Relaxed structures from a DFT study of interstitial Cu at the B core of the 30° Shockley partial in BP (F-43m)

They can include metastable forms and reference structures, such as a clean host or a free molecule. Learned potentials proposed many of the starting structures, and made any amorphous part.

Carriers that the clean core traps (288 B and 288 P atoms, charge -2), relaxed in r2SCAN:
576
Lattice="17.1489 -15.7539 0.7958 16.2748 15.7539 -0.6512 0 0 12.8304" pbc="T T T"
P 10.005 7.533 -0.247
B 11.877 8.186 -0.156
B 22.997 8.198 -0.195
P 13.77 4.905 -0.102
P 19.337 4.912 -0.083
B 15.624 5.56 -0.082
B 21.173 5.575 -0.125
P 15.609 7.525 -0.094
P 21.158 7.531 -0.134
B 17.462 8.179 -0.089
P 17.471 10.143 -0.068
P 11.893 10.162 -0.136
B 13.767 10.806 -0.076
B 19.322 10.797 -0.085
P 17.546 2.289 -0.014
B 13.816 2.94 -0.048
B 19.379 2.95 -0.039
P 13.812 12.773 -0.012
P 19.352 12.762 -0.034
B 15.683 13.43 0.013
P 10.289 -0.355 0.133
P 15.8 -0.333 0.084
B 12.108 0.307 0.084
B 17.626 0.324 0.065
B 10.354 -2.33 0.235
B 21.469 -2.281 0.212
P 23.418 -5.551 0.361
B 8.578 -4.999 0.381
B 25.289 -4.866 0.449
P 8.556 -3.069 0.37
P 25.292 -2.862 0.407
P 6.723 -5.616 0.471
B 4.922 -2.338 0.577
B 27.208 -2.254 0.729
P 4.998 -0.348 0.717
B 3.19 0.324 0.777
P 32.949 -0.336 0.928
B 31.139 0.334 0.971
P 3.367 2.301 0.955
B 5.269 2.941 1.031
P 27.363 -0.284 1.09
P 5.306 4.913 1.101
B 27.599 3.022 1.229
P 27.62 4.963 1.258
B 7.189 5.547 1.253
B 9.069 8.209 1.323
P 9.134 2.231 1.425
P 25.767 2.395 1.412
P 10.961 4.894 1.423
B 23.935 5.61 1.374
P 23.926 7.551 1.379
B 10.996 2.921 1.489
B 22.142 2.968 1.505
P 16.561 4.906 1.532
P 22.106 4.928 1.466
B 12.823 5.558 1.482
B 18.406 5.562 1.521
P 12.813 7.529 1.465
P 18.388 7.522 1.51
B 14.677 8.181 1.505
B 20.232 8.177 1.482
P 14.69 10.149 1.529
P 20.234 10.132 1.501
B 16.551 10.802 1.546
B 20.406 0.333 1.643
P 14.766 2.285 1.58
P 20.318 2.297 1.565
B 16.607 2.943 1.578
P 16.591 12.768 1.603
B 18.446 13.427 1.595
B 16.821 -12.772 1.747
P 13.04 -0.341 1.703
P 18.576 -0.33 1.673
P 24.074 -0.275 1.668
B 9.338 0.29 1.718
B 14.866 0.32 1.675
P 14.964 -13.435 1.754
P 16.867 -10.808 1.806
B 18.728 -10.155 1.824
P 18.745 -8.188 1.848
B 15.036 -7.53 1.843
P 15.02 -5.57 1.832
B 16.866 -4.914 1.821
P 11.284 -2.974 1.837
P 16.822 -2.951 1.775
B 13.113 -2.306 1.782
B 18.666 -2.294 1.773
B 13.187 -10.14 1.853
P 13.191 -8.185 1.871
B 20.608 -7.536 1.889
P 20.601 -5.566 1.872
B 11.322 -4.936 1.88
B 22.462 -4.902 1.93
P 22.43 -2.929 1.864
B 24.282 -2.233 1.922
P 24.353 -8.215 2.028
B 9.504 -7.568 1.961
P 9.495 -5.628 1.965
B 7.64 -2.437 1.998
P 7.643 -0.538 1.979
B 25.761 0.536 1.987
P 26.232 -5.553 2.097
B 5.8 -4.975 2.102
P 5.808 -3.029 2.14
B 28.115 -4.923 2.252
P 28.152 -2.95 2.321
B 5.968 0.302 2.34
B 30.053 -2.315 2.395
P 2.261 -0.339 2.367
B 0.441 0.329 2.413
P 30.237 -0.335 2.56
B 28.461 0.336 2.637
P 6.205 2.257 2.639
P 28.512 2.33 2.777
B 8.128 2.866 2.937
P 8.13 4.865 2.902
B 26.701 5.617 2.883
B 24.839 3.116 2.978
P 24.841 5.017 2.973
B 10.005 5.545 2.992
P 10.005 7.535 2.961
B 23.003 8.182 3.013
P 11.967 2.27 3.138
P 23.057 2.335 3.114
P 13.77 4.905 3.105
P 19.34 4.91 3.124
B 15.623 5.56 3.126
B 21.179 5.571 3.082
P 15.609 7.525 3.113
P 21.16 7.527 3.073
B 11.876 8.188 3.054
B 17.462 8.179 3.118
P 17.471 10.143 3.139
P 11.891 10.166 3.074
B 13.765 10.807 3.135
B 19.322 10.797 3.122
B 23.09 0.355 3.218
P 17.55 2.288 3.193
B 13.815 2.94 3.16
B 19.384 2.948 3.168
P 13.808 12.775 3.2
P 19.354 12.763 3.173
B 15.68 13.43 3.225
P 17.725 -13.44 3.337
P 10.28 -0.356 3.343
P 15.808 -0.333 3.29
P 21.304 -0.316 3.281
B 12.103 0.307 3.293
B 17.64 0.324 3.27
B 14.072 -12.762 3.385
B 19.6 -12.78 3.362
P 14.102 -10.801 3.437
P 19.651 -10.815 3.427
B 15.951 -10.148 3.42
P 15.961 -8.186 3.442
B 17.814 -7.532 3.447
P 17.802 -5.568 3.435
B 14.09 -4.918 3.435
P 14.047 -2.957 3.391
P 19.612 -2.95 3.402
B 10.352 -2.329 3.443
B 15.883 -2.297 3.367
B 21.458 -2.28 3.423
B 21.526 -10.17 3.489
P 10.428 -8.199 3.548
P 21.545 -8.195 3.508
B 12.267 -7.534 3.486
P 12.251 -5.579 3.476
B 19.655 -4.914 3.455
B 23.417 -7.541 3.599
P 23.42 -5.552 3.568
B 8.577 -4.997 3.589
P 8.553 -3.062 3.579
P 25.304 -2.875 3.609
P 6.725 -5.624 3.679
B 25.294 -4.872 3.654
B 4.923 -2.336 3.784
B 27.232 -2.267 3.919
P 5.006 -0.348 3.921
B 25.796 0.531 3.874
B 3.196 0.323 3.981
P 27.473 -0.298 4.189
P 32.938 -0.336 4.156
B 31.118 0.333 4.203
P 3.368 2.301 4.161
B 5.27 2.941 4.237
P 5.307 4.913 4.308
B 27.614 3.028 4.407
P 25.792 2.39 4.477
P 27.625 4.966 4.456
B 7.189 5.547 4.46
B 9.068 8.21 4.532
P 9.131 2.23 4.632
P 10.96 4.893 4.631
B 23.934 5.612 4.609
P 23.926 7.552 4.607
B 10.995 2.92 4.697
B 22.137 2.97 4.723
P 16.561 4.906 4.738
P 22.105 4.929 4.683
B 12.823 5.557 4.689
B 18.406 5.562 4.727
P 12.814 7.528 4.672
P 18.388 7.522 4.717
B 14.677 8.18 4.713
B 20.232 8.176 4.689
P 14.691 10.147 4.736
P 20.234 10.132 4.708
P 24.179 -0.269 4.764
P 14.766 2.285 4.786
P 20.314 2.297 4.781
B 16.608 2.943 4.784
B 16.552 10.8 4.753
P 16.594 12.766 4.81
B 18.449 13.427 4.802
P 13.042 -0.341 4.908
P 18.568 -0.33 4.897
B 9.325 0.289 4.927
B 14.868 0.321 4.88
B 20.39 0.332 4.872
P 14.96 -13.435 4.968
B 16.819 -12.773 4.959
P 16.866 -10.809 5.015
B 18.728 -10.155 5.032
P 15.02 -5.57 5.039
B 16.865 -4.914 5.03
P 11.285 -2.974 5.044
P 16.821 -2.952 4.984
B 13.113 -2.306 4.989
B 18.663 -2.294 4.983
B 13.189 -10.138 5.057
P 13.192 -8.184 5.077
P 18.745 -8.187 5.055
B 15.037 -7.529 5.05
B 20.609 -7.535 5.096
P 20.604 -5.563 5.079
B 11.322 -4.936 5.087
B 22.467 -4.898 5.135
P 22.441 -2.921 5.067
B 24.305 -2.226 5.113
P 24.353 -8.215 5.236
B 9.504 -7.567 5.172
P 9.495 -5.628 5.173
B 7.637 -2.437 5.211
P 26.229 -5.551 5.307
B 5.799 -4.976 5.307
P 5.806 -3.03 5.347
P 7.641 -0.537 5.277
B 28.109 -4.918 5.465
P 28.143 -2.941 5.537
B 5.953 0.304 5.548
B 30.038 -2.309 5.61
P 2.271 -0.339 5.571
B 0.459 0.329 5.617
P 30.153 -0.325 5.794
P 6.202 2.258 5.847
B 28.31 0.359 5.873
P 28.467 2.337 5.989
B 8.128 2.866 6.145
P 8.13 4.864 6.11
B 26.708 5.601 6.089
B 24.901 2.962 6.178
P 24.874 4.935 6.176
B 10.004 5.545 6.199
P 10.005 7.533 6.168
B 22.997 8.198 6.22
P 11.968 2.271 6.346
P 23.082 2.315 6.315
P 13.77 4.905 6.313
P 19.337 4.912 6.332
B 15.624 5.56 6.334
B 21.173 5.575 6.29
P 15.609 7.525 6.321
P 21.158 7.531 6.281
B 11.877 8.186 6.26
B 17.462 8.179 6.326
P 17.471 10.143 6.347
P 11.893 10.162 6.279
B 13.767 10.806 6.339
B 19.322 10.797 6.33
B 23.225 0.359 6.4
P 17.546 2.289 6.401
B 13.816 2.94 6.368
B 19.379 2.95 6.376
P 13.812 12.773 6.403
P 19.352 12.762 6.381
B 15.683 13.43 6.428
P 17.732 -13.44 6.544
P 10.289 -0.355 6.548
P 15.8 -0.333 6.499
P 21.376 -0.318 6.469
B 12.108 0.307 6.499
B 17.626 0.324 6.48
B 14.05 -12.769 6.595
B 19.603 -12.78 6.569
P 14.094 -10.805 6.645
P 19.652 -10.814 6.635
B 15.947 -10.151 6.628
P 15.96 -8.187 6.65
P 17.803 -5.568 6.642
B 14.088 -4.919 6.643
P 14.045 -2.958 6.599
P 19.617 -2.946 6.607
B 10.354 -2.33 6.65
B 15.881 -2.298 6.575
B 21.469 -2.281 6.627
B 21.527 -10.17 6.696
P 21.545 -8.194 6.716
B 12.266 -7.538 6.694
B 17.814 -7.533 6.655
P 12.249 -5.581 6.684
B 19.657 -4.912 6.662
P 10.426 -8.208 6.755
B 23.416 -7.54 6.807
P 23.418 -5.551 6.776
B 8.578 -4.999 6.796
P 8.556 -3.07 6.786
P 25.292 -2.862 6.823
P 6.723 -5.616 6.887
B 25.289 -4.866 6.864
B 4.922 -2.338 6.992
B 27.208 -2.254 7.144
P 4.997 -0.348 7.133
B 3.189 0.324 7.193
P 32.949 -0.336 7.343
B 31.139 0.334 7.386
P 3.367 2.301 7.37
B 5.269 2.941 7.447
P 27.364 -0.284 7.505
P 5.306 4.913 7.516
B 27.599 3.022 7.645
P 27.621 4.963 7.673
B 7.189 5.547 7.668
B 9.069 8.209 7.738
P 9.134 2.231 7.84
P 25.768 2.395 7.827
P 10.961 4.894 7.839
B 23.935 5.61 7.789
P 23.926 7.551 7.795
B 10.996 2.921 7.904
B 22.142 2.968 7.92
P 16.561 4.906 7.947
P 22.106 4.928 7.881
B 12.823 5.558 7.897
B 18.406 5.562 7.936
P 12.813 7.529 7.88
P 18.388 7.522 7.926
B 14.677 8.181 7.921
B 20.232 8.177 7.898
P 14.69 10.149 7.944
P 20.234 10.132 7.916
P 14.766 2.285 7.995
P 20.318 2.297 7.98
B 16.607 2.943 7.993
B 16.551 10.802 7.961
P 16.591 12.768 8.018
B 18.446 13.427 8.011
P 13.04 -0.341 8.118
P 18.576 -0.33 8.088
P 24.074 -0.275 8.083
B 9.338 0.29 8.134
B 14.866 0.32 8.09
B 20.406 0.333 8.058
P 14.964 -13.435 8.169
B 16.821 -12.772 8.162
P 16.867 -10.808 8.221
B 18.728 -10.155 8.239
P 15.02 -5.57 8.247
B 16.866 -4.914 8.237
P 16.822 -2.951 8.19
B 13.113 -2.306 8.198
B 18.666 -2.294 8.188
B 13.187 -10.14 8.269
P 13.191 -8.185 8.286
P 18.745 -8.188 8.263
B 15.036 -7.53 8.258
B 20.608 -7.536 8.304
P 20.601 -5.566 8.287
B 11.322 -4.936 8.295
B 22.462 -4.902 8.345
P 11.284 -2.974 8.252
P 22.43 -2.929 8.279
B 24.282 -2.233 8.337
P 24.353 -8.215 8.443
B 9.504 -7.568 8.377
P 9.495 -5.629 8.38
B 7.64 -2.438 8.414
P 7.644 -0.538 8.398
B 25.761 0.535 8.402
P 26.232 -5.553 8.512
B 5.799 -4.975 8.517
P 5.808 -3.029 8.555
B 28.115 -4.923 8.668
P 28.152 -2.95 8.736
B 30.053 -2.315 8.811
P 2.26 -0.339 8.783
B 0.441 0.329 8.828
B 5.967 0.302 8.755
P 30.237 -0.335 8.975
B 28.461 0.336 9.052
P 6.205 2.257 9.054
P 28.512 2.33 9.192
P 8.13 4.865 9.317
B 26.7 5.617 9.298
B 8.128 2.866 9.352
B 24.839 3.117 9.394
P 24.841 5.017 9.388
B 10.005 5.545 9.407
P 10.005 7.535 9.376
B 23.003 8.182 9.428
P 23.056 2.335 9.529
P 13.77 4.905 9.521
P 19.34 4.91 9.539
B 15.623 5.56 9.541
B 21.179 5.571 9.497
P 15.609 7.525 9.528
P 21.16 7.527 9.489
B 11.876 8.188 9.469
B 17.462 8.179 9.533
P 11.891 10.166 9.49
B 19.322 10.797 9.537
B 23.09 0.355 9.633
P 11.967 2.27 9.553
P 17.55 2.288 9.608
B 13.815 2.94 9.575
B 19.384 2.948 9.583
P 17.471 10.143 9.554
B 13.765 10.807 9.55
P 13.808 12.775 9.616
P 19.354 12.763 9.588
B 15.68 13.43 9.64
P 15.808 -0.333 9.705
P 21.304 -0.316 9.697
B 12.103 0.307 9.708
B 17.64 0.324 9.685
P 17.725 -13.44 9.752
B 14.072 -12.762 9.8
B 19.6 -12.78 9.777
P 19.651 -10.815 9.842
B 15.951 -10.148 9.835
P 17.801 -5.568 9.85
P 14.047 -2.957 9.806
P 19.612 -2.95 9.817
B 15.883 -2.297 9.782
B 21.458 -2.28 9.838
P 10.281 -0.356 9.758
P 14.102 -10.801 9.852
B 21.526 -10.17 9.904
P 15.961 -8.186 9.857
P 21.545 -8.195 9.924
B 12.267 -7.534 9.901
B 17.814 -7.532 9.862
P 12.251 -5.579 9.891
B 14.09 -4.918 9.85
B 19.655 -4.914 9.871
B 10.352 -2.33 9.858
P 10.428 -8.199 9.963
B 23.416 -7.541 10.014
P 23.42 -5.552 9.983
B 8.578 -4.997 10.004
P 8.553 -3.062 9.995
P 25.304 -2.875 10.024
P 6.725 -5.624 10.094
B 25.294 -4.872 10.069
B 4.923 -2.336 10.199
B 27.232 -2.267 10.334
P 5.006 -0.348 10.336
B 25.796 0.531 10.289
B 3.196 0.323 10.396
P 27.473 -0.298 10.604
P 32.938 -0.336 10.571
B 31.118 0.333 10.618
P 3.368 2.301 10.576
B 5.27 2.941 10.653
P 5.307 4.913 10.723
B 27.614 3.028 10.822
P 25.792 2.39 10.892
P 27.625 4.966 10.871
B 7.189 5.547 10.875
B 9.068 8.21 10.947
P 9.131 2.23 11.047
P 10.96 4.893 11.046
B 23.934 5.612 11.024
P 23.926 7.552 11.022
B 10.995 2.92 11.112
B 22.137 2.97 11.138
P 22.104 4.929 11.098
B 12.823 5.557 11.104
B 18.406 5.562 11.143
P 12.814 7.528 11.087
P 18.388 7.522 11.132
B 14.677 8.18 11.128
B 20.232 8.176 11.104
P 20.234 10.132 11.123
P 24.179 -0.27 11.179
P 14.766 2.285 11.201
P 20.314 2.297 11.196
B 16.608 2.943 11.199
P 16.561 4.906 11.153
P 14.691 10.147 11.151
B 16.552 10.8 11.168
P 16.594 12.766 11.225
B 18.449 13.427 11.217
P 13.042 -0.341 11.323
P 18.568 -0.33 11.312
B 9.326 0.289 11.342
B 14.868 0.321 11.295
B 20.39 0.332 11.287
P 14.96 -13.435 11.383
B 16.819 -12.773 11.374
P 16.866 -10.809 11.43
B 18.728 -10.155 11.448
B 16.865 -4.914 11.445
P 16.821 -2.952 11.399
B 13.113 -2.306 11.405
B 18.663 -2.294 11.398
B 13.189 -10.138 11.473
P 13.192 -8.184 11.493
P 18.745 -8.187 11.471
B 15.037 -7.529 11.465
B 20.609 -7.535 11.512
P 15.02 -5.57 11.455
P 20.604 -5.563 11.494
B 11.322 -4.936 11.503
P 11.285 -2.974 11.459
P 22.441 -2.921 11.482
B 24.305 -2.226 11.528
B 9.504 -7.567 11.587
P 9.495 -5.629 11.588
B 22.467 -4.898 11.551
B 7.638 -2.437 11.625
P 24.353 -8.215 11.651
P 26.229 -5.551 11.722
B 5.799 -4.976 11.722
P 7.641 -0.537 11.686
P 5.806 -3.03 11.762
B 28.109 -4.918 11.88
P 28.143 -2.941 11.952
B 30.037 -2.309 12.025
P 2.271 -0.339 11.986
B 0.459 0.329 12.032
B 5.953 0.304 11.963
P 30.153 -0.325 12.209
B 28.31 0.359 12.288
P 6.202 2.258 12.262
P 28.467 2.337 12.404
P 8.13 4.864 12.525
B 26.708 5.601 12.504
B 8.128 2.866 12.56
B 24.901 2.962 12.593
P 24.874 4.935 12.591
B 10.004 5.545 12.614
P 23.082 2.315 12.73
B 23.225 0.359 12.815
P 11.968 2.271 12.761
P 21.376 -0.318 12.884
P 17.731 -13.44 12.959
B 14.05 -12.769 13.01
B 19.603 -12.78 12.984
P 19.652 -10.814 13.05
B 15.947 -10.151 13.043
P 14.045 -2.958 13.014
P 19.617 -2.946 13.022
B 15.881 -2.298 12.99
P 14.094 -10.805 13.061
B 21.527 -10.17 13.111
P 15.96 -8.187 13.065
P 21.545 -8.194 13.131
B 12.266 -7.538 13.109
B 17.814 -7.533 13.07
P 12.249 -5.581 13.099
P 17.803 -5.568 13.057
B 14.088 -4.919 13.058
B 19.657 -4.912 13.078
P 10.426 -8.208 13.17
B 23.416 -7.54 13.222
